DFT results

r2SCAN+D3(BJ)-ATM run on In3Si3PTe8 in P1, middle pair (remark: doubtful: it includes the strain energy of another functional's geometry) finished: interaction energy of the pair (negative for attraction) = 0.086 eV
GFN1-xTB (tight binding) run on Na2Pb25Se27 in R3m, far pair finished: interaction energy of the pair (negative for attraction) = 1.047 eV
r²SCAN run on W9Tl2Si16 in P1, far pair (remark: doubtful) finished: interaction energy of the pair (negative for attraction) = -0.380 eV
r2SCAN+rVV10 run on Cs7KCd4Pb4 in P1, far pair finished: interaction energy of the pair (negative for attraction) = -0.023 eV
PET-OMat-S (machine-learned potential) run on Sn3Ge6Si14P in P1, close pair finished: interaction energy of the pair (negative for attraction) = 1.011 eV
HSE run on Ge23Se in P1, far pair (remark: doubtful: it includes the strain energy of another functional's geometry) finished: interaction energy of the pair (negative for attraction) = -0.521 eV
r²SCAN run on Hf7NbRh2Zn2 in P4mm, middle pair (remark: doubtful) finished: interaction energy of the pair (negative for attraction) = 0.017 eV
r²SCAN run on Ti6O11Cl in Cm, far pair (remark: doubtful: the reference from which the result counts may be unsound) finished: interaction energy of the pair (negative for attraction) = 1.478 eV
r²SCAN run on Y6Sc6ON11 in P1, far pair (remark: doubtful: the reference from which the result counts may be unsound) finished: interaction energy of the pair (negative for attraction) = 0.094 eV
HSE03 run on Ta2NbW5Ge2Si14 in P4mm, far pair (remark: doubtful: it includes the strain energy of another functional's geometry) finished: interaction energy of the pair (negative for attraction) = -0.009 eV
GGA-PBEsol run on InSn5O3F3Br3 in P1, far pair finished: interaction energy of the pair (negative for attraction) = -0.488 eV
r2SCAN+rVV10+SOC run on Hf2Pd2Te7Cl in Cm, far pair (remark: doubtful: it includes the strain energy of another functional's geometry) finished: interaction energy of the pair (negative for attraction) = -0.464 eV
MACE-MPA-0 (machine-learned potential) run on In15Ga9Te12As2Se10 in Cm, close pair (remark: doubtful: it includes the strain energy of another functional's geometry) finished: interaction energy of the pair (negative for attraction) = -0.238 eV
PET-MAD-S 1.6 (machine-learned potential) run on Ba3AlSb2SO8 in Cm, middle pair (remark: doubtful: the cells may differ in a second way, such as a distortion that only some of them made, so their differences needn't come from the stated change) finished: interaction energy of the pair (negative for attraction) = -1.435 eV
HSE run on Mn8Al7As in Fd-3m, far pair (remark: doubtful: it includes the strain energy of another functional's geometry) finished: interaction energy of the pair (negative for attraction) = -0.155 eV
GGA-PBEsol run on In4S5Br, 2D form, far pair (remark: doubtful: the reference from which the result counts may be unsound) finished: interaction energy of the pair (negative for attraction) = 0.099 eV
HSEsol run on Pd4Al7Co in Immm, close pair (remark: doubtful: it includes the strain energy of another functional's geometry) finished: interaction energy of the pair (negative for attraction) = -0.149 eV
r²SCAN run on In7Al28As12S2Sb21 in P1, close pair (remark: doubtful) finished: interaction energy of the pair (negative for attraction) = -0.341 eV
r2SCANh run on Sr2In4O7N in Pma2, middle pair (remark: doubtful: it includes the strain energy of another functional's geometry) finished: interaction energy of the pair (negative for attraction) = 0.091 eV
GGA-PBEsol run on PtAu5Zn2 in R-3m, far pair (remark: doubtful) finished: interaction energy of the pair (negative for attraction) = -0.179 eV
r²SCAN run on Ag9PdCu6 in R3m, middle pair finished: interaction energy of the pair (negative for attraction) = -0.010 eV
PET-OMat-S (machine-learned potential) run on Zr2Rh25 in I4/mmm, middle pair finished: interaction energy of the pair (negative for attraction) = -0.056 eV
MACE-MPA-0 (machine-learned potential) run on K4Sc2In2PO7 in P1, middle pair finished: interaction energy of the pair (negative for attraction) = -0.716 eV
PET-MAD-S 1.6 (machine-learned potential) run on Ca2Co4Ga5Ge in Cm, middle pair finished: interaction energy of the pair (negative for attraction) = -0.185 eV
GGA-PBEsol run on Ta4ScV7 in C222_1, middle pair (remark: doubtful: the cell, or its vacuum, may be too small for this result) finished: interaction energy of the pair (negative for attraction) = -0.282 eV
HSE run on ordered PdAl0.875Ga0.125 in I4/mmm, close pair (remark: doubtful: it includes the strain energy of another functional's geometry) finished: interaction energy of the pair (negative for attraction) = -0.003 eV
rVV10 run on Ta9As2Te16 in P1, middle pair (remark: doubtful: the cells may differ in a second way, such as a distortion that only some of them made, so their differences needn't come from the stated change) finished: interaction energy of the pair (negative for attraction) = 0.229 eV
PBEsol+U run on Zn4In4PO9 in Cm, close pair (remark: doubtful: it includes the strain energy of another functional's geometry) finished: interaction energy of the pair (negative for attraction) = -0.960 eV
r2SCAN+D3(BJ) run on InGa5AlSb7 in Cm, far pair finished: interaction energy of the pair (negative for attraction) = -0.018 eV
r²SCAN run on Ga2Al5SiP2Sb6 in Cm, middle pair (remark: doubtful: the reference from which the result counts may be unsound) finished: interaction energy of the pair (negative for attraction) = -0.098 eV
Hartree-Fock run on Mg6Cd9Bi2Se13 in P1, close pair (remark: doubtful: the reference from which the result counts may be unsound) finished: interaction energy of the pair (negative for attraction) = -0.380 eV
r2SCAN+SOC run on Ta4Nb2Si2C7P in Cm, middle pair (remark: doubtful: it includes the strain energy of another functional's geometry) finished: interaction energy of the pair (negative for attraction) = -2.009 eV